Calculated properties

orthorhombic VPSe in #71, +0.75% (001) biaxial strain | GGA-PBEsol | density of states within about 0.2 eV of the Fermi energy 0.801 states/eV per atom | spin polarisation of the electronic states near the Fermi level 15.21 % | largest atomic spin magnetic moment 0.290 Bohr magnetons | strain energy per atom 1.415 meV atom⁻¹ | half-trace of the in-plane stress tensor (compression negative) 2.014 GPa
tetragonal ZrHf4Co in #123 | GGA-PBEsol | density of states within about 0.2 eV of the Fermi energy 1.028 states/eV per atom
Ti2Cr2C3 in C2/m | OFR2 | density of states within about 0.2 eV of the Fermi energy 0.677 states/eV per atom
tetragonal Y2TaNbSi2 in #115 | HSE | density of states within about 0.2 eV of the Fermi energy 0.894 states/eV per atom